DFT results

With r2SCAN meta-GGA, we obtain for Zr12PdZn3 [P4/mmm] a mean Bader atomic volume of zirconium of 19.4 Å3, a mean Bader atomic volume of palladium of 26.9 Å3 and a mean Bader atomic volume of zinc of 22.7 Å3.
With r2SCAN+rVV10, we obtain for the cobalt tin selenide CoSnSe3 [P21/m, #11] a mean Bader atomic volume of cobalt of 10.8 Å3, a mean Bader atomic volume of tin of 19.7 Å3 and a mean Bader atomic volume of selenium of 25.7 Å3.
With r2SCAN+rVV10, we obtain for RbInPaCl6 [P-31c] a mean Bader atomic volume of rubidium of 29.3 Å3, a mean Bader atomic volume of indium of 32.6 Å3, a mean Bader atomic volume of protactinium of 19.7 Å3 and a mean Bader atomic volume of chlorine of 35.4 Å3.
With r2SCAN+rVV10, we obtain for the holmium antimonide Ho4Sb3 [I-43d, #220] a mean Bader atomic volume of holmium of 18.6 Å3 and a mean Bader atomic volume of antimony of 37.5 Å3.
With r2SCAN+rVV10, we obtain for ordered ZrSe0.5S1.5 [Pmn21, #31] a mean Bader atomic volume of zirconium of 12.5 Å3, a mean Bader atomic volume of selenium of 31.7 Å3 and a mean Bader atomic volume of sulfur of 28.9 Å3.
Calculations on Li4RuSbO6 [C2, #5] with r2SCAN meta-GGA yield a mean Bader atomic volume of lithium of 3.0 Å3, a mean Bader atomic volume of ruthenium of 11.9 Å3, a mean Bader atomic volume of antimony of 8.9 Å3 and a mean Bader atomic volume of oxygen of 13.4 Å3.
With r2SCAN meta-GGA, we obtain for Ba8Al10O5(BO3)12 [P-1, #2] a mean Bader atomic volume of barium of 23.9 Å3, a mean Bader atomic volume of aluminum of 3.5 Å3, a mean Bader atomic volume of boron of 1.6 Å3 and a mean Bader atomic volume of oxygen of 16.5 Å3.
Calculations on difluorochlorine(III) hexafluoroarsenate [C2/c, #15] with r2SCAN+rVV10 yield a mean Bader atomic volume of arsenic of 5.0 Å3, a mean Bader atomic volume of chlorine of 14.3 Å3 and a mean Bader atomic volume of fluorine of 14.4 Å3.
With r2SCAN+rVV10, we obtain for intermetallic Ba8AuBi5 [I-4, #82] a mean Bader atomic volume of barium of 31.4 Å3, a mean Bader atomic volume of gold of 47.2 Å3 and a mean Bader atomic volume of bismuth of 57.3 Å3.
Calculations on Fe2IrSi [Immm] with r2SCAN meta-GGA yield a mean Bader atomic volume of iron of 10.5 Å3, a mean Bader atomic volume of iridium of 18.1 Å3 and a mean Bader atomic volume of silicon of 10.3 Å3.
With r2SCAN+rVV10, we obtain for C13H9ClO2 [P-1, #2] a mean Bader atomic volume of carbon of 10.3 Å3, a mean Bader atomic volume of hydrogen of 6.3 Å3, a mean Bader atomic volume of oxygen of 15.5 Å3 and a mean Bader atomic volume of chlorine of 30.1 Å3.
Calculations on the strontium calcium vanadium oxide Sr2CaV2O8 [R-3m, #166] with r2SCAN meta-GGA yield a mean Bader atomic volume of strontium of 16.0 Å3, a mean Bader atomic volume of calcium of 13.1 Å3, a mean Bader atomic volume of vanadium of 7.2 Å3 and a mean Bader atomic volume of oxygen of 14.9 Å3.